Calculated properties

r2SCAN meta-GGA predicts that an O atom (bonded to 1 In and 2 Ga; 2.96 Å from the defect) at an O vacancy (charge +2; the missing O was bonded to 1 In and 2 Ga; nearest metals Ga at 1.7 Å, Ga at 2.3 Å, In at 2.5 Å, Ga at 3.0 Å and Ga at 3.2 Å) in amorphous ternary oxide containing indium and gallium in a mole ratio of 1 to 5 (remark: not checked against measurements; a learned potential made the glass; without the cell's charged background, about 0.2 eV higher per unit of positive charge; with the core hole its sign may differ) has an initial-state O 1s core-level binding energy shift relative to the O average in the defect-free film of 0.15 eV and a change in the atom's initial-state O 1s binding energy on introducing the defect of 0.46 eV.
rev-vdW-DF2//r2SCAN+rVV10 gives the ligand transfer F* + AlCl(CH3)2 → Cl* + AlF(CH3)2, which hands Cl to a top Al atom (originally bonded to 5 F; already with 2 Cl in place of as many F) on α-AlF3(01-12) at its fivefold site (1.92 nm² cell) (remark: not checked against measurements; other bonds change too) a reaction energy before product desorption, relative to the separated reactants of -0.62 eV.
PBEsol ΔSCF on r2SCAN+rVV10 geometries predicts that a C atom (bonded to 3 H and C; one of 2 alike) of intact adsorbed AlMe2(OiPr) on SiO2(101) (α-cristobalite, 4.9 F nm⁻²) (adsorption density 0.61 nm⁻²) (remark: its lab check passed, but had no case like this) has a C 1s binding energy (referenced to the vacuum level of the adsorbate-free surface, calibrated to one measured line) of 291.12 eV.
PBEsol on rescaled RPBE geometries gives interstitial Br (Br_{i}) in Co in Fm-3m (FM, other low-energy site, Br-for-Co kick-out, Br bonded to 9 Co, Co sublattice locally displaced, 0.48 Å from the nearest undistorted Co site) (remark: not checked against measurements; the small cell strains the interstitial, raising its energy) an energy difference from RPBE's most stable Br site with 6 Co neighbors and off-lattice host Co, excluding ZPE of 0.17 eV.
HSE06 ΔSCF on r2SCAN+rVV10 geometries predicts that an N atom (in C8H23N2Si; bonded to H, 2 C and Si; donating an H bond to O) of reacted SiH2(NEt2)2 (turned into C8H23N2Si (with H from the slab, on Ga and O)) on amorphous InGaZnO4 with 6.9 OH per nm² (coverage 0.43 per nm²) (remark: its lab check passed, but had no case like this; one small patch, and a learned potential made the glass; the surface is metastable, as it has a lower form; other products may be lower) has a N 1s binding energy (referenced to the vacuum level of the adsorbate-free surface, calibrated to one measured line) of 404.50 eV.
DFT (PBEsol) predicts that Zn at the Rh/α-Al2O3 coincidence phase boundary, (111) plane of Rh against the Al-terminated (0001) plane of α-Al2O3 (1 solute per 0.75 nm², 3:1 surface unit cell match, twist angle 30°, Al2O3 strain -2.2% and -2.2%) (remark: the same calculation in r2SCAN missed its lab check; an idealized interface, with no sites tried inside the Al2O3; the cell's two interfaces act on each other across the thin layer) has a Rice-Wang embrittlement energy per solute atom, signed negative for embrittlers and positive for cohesion enhancers, solute ending up on the Rh fracture surface of -0.34 eV.
RPBE predicts that Sb at the Mo(110)/TiN(111) coincidence interface with Ti-terminated TiN (1 solute per 0.98 nm², 14:13 surface unit cell match, twist angle 0.8°, TiN strain 0.2% and -2.7%) (remark: the same calculation in r2SCAN missed its lab check; an idealized interface, with no sites tried inside the TiN) has a Δ(2γ_int) per solute atom in the Rice-Wang model, solute on the TiN fracture surface (negative = embrittling) of -1.84 eV.
rev-vdW-DF2 predicts that the step Si2H6* → SiH3SiH2* + H* on Cp-precovered CoSi(100) (Co/Si termination, 1.9 Cp nm⁻²) (in-plane cell area 1.56 nm²) (remark: not checked against measurements; it may split as it lands) has a ΔE_rxn (species adsorbed separately) of -0.49 eV.